Calculated properties

Formula	System	Functional	Remark	ΔE(molecule → 2 OH) [eV]
one absorbed water molecule (undissociated or split into a hydroxyl pair) in amorphous InGaZnO4 at a reduced mass density of 5.24 g/cm³	at a site beside a void where it rests at charge 0 as two hydroxyls, with O bonded to Ga at 1.89 Å, In at 2.20 Å, and O bonded to Zn at 2.11 Å, Zn at 2.12 Å, In at 2.28 Å	HSE	a learned potential made the glass; not checked against measurements, and a related check on crystals missed; one site in one model; includes a lasting rearrangement of the glass	-0.18